Calculated properties

At the r²SCAN+rVV10 level, PbSrBa [Pnma] shows a volumetric mass density of 5.76 g cm⁻³, a ΔE vs. competing phases of -20 meV per atom and a cohesive energy (E_coh) of 3.18 eV atom⁻¹. According to r²SCAN+rVV10, NbRbS3 [Cmc21] has a volumetric mass density of 3.42 g cm⁻³, a ΔE vs. competing phases of 15 meV per atom and a cohesive energy (E_coh) of 4.65 eV atom⁻¹. At the r2SCAN meta-GGA level, Th3C2As [P63/mmc] shows a volumetric mass density of 9.98 g cm⁻³, a cohesive energy (E_coh) of 6.77 eV atom⁻¹ and a density of states at the Fermi energy of 0.277 per eV per atom. When KNO3 (Pnma) is measured, the cohesive energy is 1804.1 kJ/mol (enthalpy of atomisation at 298 K). When KNO3 (orthorhombic, Pnma) is measured, the density is 2.11 g/cm³ (298 K). According to r²SCAN+rVV10, phase III KNO3 has a volumetric mass density of 2.36 g cm⁻³, a ΔE vs. competing phases of 7 meV per atom and a cohesive energy (E_coh) of 3.96 eV atom⁻¹. Experimentally, NiAsS (P213) has a density of 5.9 g/cm³ (gersdorffite, average for mineral). According to r2SCAN meta-GGA, gersdorffite (NiAsS) [P213] has a volumetric mass density of 6.02 g cm⁻³, a ΔE vs. competing phases of -20 meV per atom, a cohesive energy (E_coh) of 3.87 eV atom⁻¹ and a density of states at the Fermi energy of 0.58 per eV per atom. At the r2SCAN meta-GGA level, FeHfC2 [Amm2] shows a volumetric mass density of 10.26 g cm⁻³, a ΔE vs. competing phases of 387 meV per atom, a cohesive energy (E_coh) of 6.72 eV atom⁻¹ and a density of states at the Fermi energy of 0.32 per eV per atom. According to r2SCAN meta-GGA, CaThSe2 [R3m] has a volumetric mass density of 6.77 g cm⁻³, a cohesive energy (E_coh) of 5.22 eV atom⁻¹ and a density of states at the Fermi energy of 0.09 per eV per atom. According to r²SCAN+rVV10, In3AsSe3 [P63mc] has a volumetric mass density of 5.39 g cm⁻³, a ΔE vs. competing phases of 18 meV per atom and a cohesive energy (E_coh) of 3.30 eV atom⁻¹. When YNbO4 (C2/c) is measured, the density is 5.57 g/cm³ (β-fergusonite, calculated from cell). According to r2SCAN meta-GGA, fergusonite YNbO4 [C2/c] has a volumetric mass density of 5.53 g cm⁻³, a ΔE vs. competing phases of -113 meV per atom and a cohesive energy (E_coh) of 7.12 eV atom⁻¹. According to GGA-PBEsol, CdPtMg2 [Fm-3m] has a volumetric mass density of 8.56 g cm⁻³ and a density of states at the Fermi energy of 0.29 per eV per atom. According to GGA-PBEsol, Ba4O5 [P4mm] has a volumetric mass density of 5.80 g cm⁻³. At the rev-vdW-DF2 level, IrBr2F2 [Cmmm] shows a volumetric mass density of 7.19 g cm⁻³, a ΔE vs. competing phases of -58 meV per atom and a density of states at the Fermi energy of 0.54 per eV per atom. According to r2SCAN meta-GGA, ordered Hf0.5Zr0.5OSe [P21] has a volumetric mass density of 7.72 g cm⁻³, a ΔE vs. competing phases of 70 meV per atom and a cohesive energy (E_coh) of 6.42 eV atom⁻¹. At the r²SCAN+rVV10 level, ScSiTe3 [P-31m] shows a volumetric mass density of 4.95 g cm⁻³, a ΔE vs. competing phases of -46 meV per atom and a cohesive energy (E_coh) of 4.11 eV atom⁻¹. At the r2SCAN meta-GGA level, VAlSr2O6 [Fm-3m] shows a volumetric mass density of 5.30 g cm⁻³, a ΔE vs. competing phases of 78 meV per atom and a cohesive energy (E_coh) of 6.01 eV atom⁻¹. According to r2SCAN meta-GGA, FeMoP2 [P63/mmc] (without spin polarization) has a volumetric mass density of 6.80 g cm⁻³, a cohesive energy (E_coh) of 4.74 eV atom⁻¹ and a density of states at the Fermi energy of 0.59 per eV per atom. At the r2SCAN meta-GGA level, Ga9Co2Ba [P6/mmm] shows a volumetric mass density of 6.98 g cm⁻³, a ΔE vs. competing phases of -9 meV per atom, a cohesive energy (E_coh) of 3.42 eV atom⁻¹ and a density of states at the Fermi energy of 0.14 per eV per atom. At the GGA-PBEsol level, AlTa2ScC2 [P63/mmc] shows a volumetric mass density of 9.34 g cm⁻³ and a density of states at the Fermi energy of 0.25 per eV per atom. Measurements on WSrO4 (I41/a) find a density of 6.354 g/cm³ (scheelite). According to r2SCAN meta-GGA, scheelite WSrO4 [I41/a] has a volumetric mass density of 6.33 g cm⁻³, a ΔE vs. competing phases of -122 meV per atom and a cohesive energy (E_coh) of 6.41 eV atom⁻¹. According to r2SCAN meta-GGA, PtMgSi [Pnma] has a volumetric mass density of 7.82 g cm⁻³, a cohesive energy (E_coh) of 4.69 eV atom⁻¹ and a density of states at the Fermi energy of 0.334 per eV per atom. According to GGA-PBEsol, AuCaLiGe [F-43m] has a volumetric mass density of 7.26 g cm⁻³ and a density of states at the Fermi energy of 0.05 per eV per atom. According to r2SCAN meta-GGA, Nb2N3 [R-3c] has a volumetric mass density of 6.54 g cm⁻³, a cohesive energy (E_coh) of 6.49 eV atom⁻¹ and a density of states at the Fermi energy of 0.442 per eV per atom. According to r²SCAN+rVV10, Zr2SiSb3 [P-4m2] has a volumetric mass density of 7.26 g cm⁻³, a ΔE vs. competing phases of 4 meV per atom, a cohesive energy (E_coh) of 4.86 eV atom⁻¹ and a density of states at the Fermi energy of 0.26 per eV per atom. According to r2SCAN meta-GGA, KNO [P21/c] has a volumetric mass density of 2.45 g cm⁻³, a ΔE vs. competing phases of 14 meV per atom and a cohesive energy (E_coh) of 3.68 eV atom⁻¹. At the r²SCAN+rVV10 level, K2Na2CdP2 [R-3m] shows a volumetric mass density of 2.31 g cm⁻³, a ΔE vs. competing phases of 63 meV per atom and a cohesive energy (E_coh) of 2.19 eV atom⁻¹. At the r²SCAN+rVV10 level, ThAg2Tl2Te4 [C2/m] shows a volumetric mass density of 8.01 g cm⁻³, a ΔE vs. competing phases of 13 meV per atom and a cohesive energy (E_coh) of 3.72 eV atom⁻¹. Experiment gives GeF2 (P212121) a density of 3.64 g/cm³ (orthorhombic, 298 K) and a cohesive energy of 4.19 eV per atom (heats of formation). At the r2SCAN meta-GGA level, GeF2 [P212121] shows a volumetric mass density of 3.75 g cm⁻³, a ΔE vs. competing phases of 12 meV per atom and a cohesive energy (E_coh) of 4.05 eV atom⁻¹. At the r2SCAN meta-GGA level, Pd5Tl2Te2Se4 [C2/m] shows a volumetric mass density of 8.50 g cm⁻³, a ΔE vs. competing phases of 54 meV per atom, a cohesive energy (E_coh) of 3.41 eV atom⁻¹ and a density of states at the Fermi energy of 0.28 per eV per atom. At the r2SCAN meta-GGA level, Na2ThF6 [P321] shows a volumetric mass density of 5.54 g cm⁻³ and a cohesive energy (E_coh) of 5.32 eV atom⁻¹. At the GGA-PBE level, Ga2Zn [P4/mmm] shows a volumetric mass density of 6.23 g cm⁻³, a ΔE vs. competing phases of 35 meV per atom, a cohesive energy (E_coh) of 2.08 eV atom⁻¹ and a density of states at the Fermi energy of 0.32 per eV per atom. At the r2SCAN meta-GGA level, Ti8Al2N9 [P3m1] (without spin polarization) shows a volumetric mass density of 4.85 g cm⁻³, a cohesive energy (E_coh) of 6.39 eV atom⁻¹ and a density of states at the Fermi energy of 0.301 per eV per atom. At the r2SCAN meta-GGA level, MoTaSe2S2 [P-6m2] shows a volumetric mass density of 6.57 g cm⁻³, a ΔE vs. competing phases of 0 meV per atom, a cohesive energy (E_coh) of 5.06 eV atom⁻¹ and a density of states at the Fermi energy of 0.44 per eV per atom.